Calculated properties

formula; space group; theory; formation energy from the elements [eV atom⁻¹]
NiAlAsSe; R3m; PET-OMat-S (machine-learned potential); -0.3
MgTiAg4; Cmmm; HSE06; 0.0